First-principles data

compound & symmetry & functional & result \\
\hline
Cs₂AgPuCl₆ & Fm3̄m & HSE06 & computed E_g^dir 3.14 eV \\
RbMnBr3 & P63cm & r2SCAN+U+rVV10 & ab-plane hole mass 5.7 m_e; m*_h,∥c 18 m_e \\
Sc₂TaFe & Imm2 & r²SCAN & rigidity modulus 57.8 GPa; Young's modulus E 143 GPa; Poisson's ratio 0.24; volumetric mass density 7.36 g/cc; B 90.8 GPa; universal anisotropy 0.05 \\
orthorhombic Bi2Se3 & Pnma & r2SCAN+rVV10 shifted to the HSE06 gap & index of refraction along a at a wavelength of 589 nm 4.67; refractive index along the b axis at 589 nm 5.73; refractive index at 589 nm for light polarized along c 5.21 \\